Calculated properties

r2SCAN gives CaRh3SiGe (space group P-6m2) a formation energy of -0.9 eV per atom.
When PbBi2Te4 (R-3m) is measured, the density is 7.92 g/cm³ (trigonal) and a = 4.439 Å (trigonal). r2SCAN+rVV10 predicts that rucklidgeite (PbBi₂Te₄) (space group R-3m) has a density of 7.749 g/cm³, a mean distance to the nearest neighbour of 3.132 Å, a lattice constant a of 4.443 Å and a mean distance from the Pb site to its 6 nearest neighbours of 3.221 Å.
r2SCAN+D3(BJ) predicts that α-oxygen (space group C2/m) (at 3 gigapascals) has a lowest optical phonon at the zone centre (negative if imaginary) of 189.7 cm⁻¹.
PBEsol predicts that CaSb2SnO6 (space group R3) (remark: without LO-TO splitting) has a highest zone-center phonon frequency of 660 cm⁻¹.
MS0 gives Sn₂S₂SeTe (space group P3m1) a density of states within about 0.2 eV of the Fermi level of 0.193 states/eV per atom.
r2SCAN predicts that Cs₂Sb₂STe₃ (space group P1) has a lattice constant a of 6.830 Å, a lattice constant b of 7.442 Å, a lattice constant c of 7.630 Å, a density of 4.241 g/cm³ and a mean distance to the nearest neighbour of 2.875 Å.
r2SCAN gives chalcopyrite GaAlN₂ (+1.6% (100) biaxial strain) a lattice constant c of 9.019 Å, a density of 4.681 g/cm³, a mean distance to the nearest neighbour of 1.913 Å, a shortest distance from Al to its first shell of neighbours of 1.896 Å, a longest distance from Al to its first shell of neighbours of 1.897 Å and a strain normal to the (100) plane of -1.758 %.
r2SCAN-L predicts that WTa2Al (space group P42/mmc) has a density of states within about 0.2 eV of the Fermi level of 1.218 states/eV per atom.